Task: estimate the r2SCAN-L result for tetragonal VNb8 [I4/mmm] (-2.4% uniaxial strain along [001]).
Answer: calculated band gap Eg 0.00 eV

Q: What does PBEsol give for tetragonal Au2NpGe2 [I4/mmm] (+0.75% uniaxial strain along [100]) (remark: not the ground state)?
A: The calculated band gap Eg is 0.00 eV.

Task: estimate the PBEsol result for monoclinic Sn2Cd3Se2Te3 [C2/m] (on the lattice of Pb3Sn2Se2Te3).
Answer: calculated band gap Eg 0.00 eV

Task: estimate the rVV10 result for RhNi4 [I4/mmm].
Answer: calculated band gap Eg 0.00 eV